Simulation summary

PBE+U run on CdNi3O4 (space group P1) finished: total magnetic moment per atom = 0.00 Bohr magnetons per atom
GGA-PBEsol run on Ga2PAs (space group P-4m2), +1% biaxial strain in the (100) plane finished: electron band mass = 0.06 m_0
PW91 run on WNb3 (space group P4/mmm), +0.8% biaxial strain in the (100) plane finished: volume per atom = 17.7 Å³/atom
SevenNet-0 (machine-learned potential) run on Pd4Se (space group P-42_1c), +1% [001] uniaxial strain finished: volume per atom = 16.3 Å³/atom
r2SCAN0 run on InAlGa2O6 (space group Cm), +2.4% [100] uniaxial strain finished: theoretical smallest valence-to-conduction band gap at the same k-point = 5.055 eV
GGA-PBE run on fcc copper, +1.5% isotropic strain within the (110) plane finished: N(E) within ~0.2 eV of E_F = 0.307 states/eV per atom, average Fermi velocity = 10.86 10⁵ m/s, strain energy = 3.706 meV/atom, average in-plane normal stress (+ tensile, − compressive) = 3.373 GPa
LDA run on Sr3SnTi2O9 (space group P-3m1) finished: volume per atom = 12.0 Å³/atom
PET-MAD-S 1.6 (machine-learned potential) run on CuAl5 (space group P-3m1), using the TiAl5 cell parameters finished: elastic stiffness coefficient c44 = 7.47 GPa, Poisson's ratio (Voigt–Reuss–Hill average) = 0.404, longitudinal acoustic velocity (polycrystalline average) = 5.181 km s⁻¹, transverse elastic wave velocity in the polycrystal = 2.084 km s⁻¹, θ_D from the mean sound velocity = 277.9 K
GGA-PBE run on Ga5AlP5As (space group Cm), at 1 GPa finished: volume per atom = 21.6 Å³/atom
GGA-PBEsol run on GeSi2O6 (space group C2), [010], [100] shear strain component = +1.5% finished: strain energy = 0.239 meV/atom, shear stress = 0.391 GPa
PET-OMAD-S (machine-learned potential) run on ZrTi4N5 (space group Immm), -1% isotropic strain within the (001) plane finished: volume per atom = 9.7 Å³/atom
GGA-PBE run on Mn4Ir3RhSi4 (space group Pm), -2.4% [010] uniaxial strain finished: N(E) within ~0.4 eV of E_F = 0.526 states/eV per atom, spin polarisation near the Fermi level = -15.94 %, maximum atom-resolved spin moment = 3.373 μB, strain energy = 4.413 meV/atom, uniaxial stress (+ tensile, − compressive) = -4.098 GPa